DFT results

When trigonal Pb5CdS6 (P-3m1, #164) is calculated with PBEsol, the lowest q = 0 optical phonon frequency ν_opt (minus sign if imaginary) is 30.39 1/cm.